First-principles data

formula; symmetry; system; method; calculated band gap [eV]
Ni6CoHf2; -; thin film exposing the (001) face, around 12 Å in thickness, indices relative to the ordered structure's axes, outermost Ni exchanged for Ru; TM; 0.00
HfRh2Al5; I4/mmm; (100) surface, 10.1 Å film; r2SCAN+SOC; 0.00
(001) Ra2GeO4 surface; I4/mmm; thickness t = 6.7 Å; HSE06; 2.79
AlGaPSb; Cm; -; HSE06@PBE; 0.95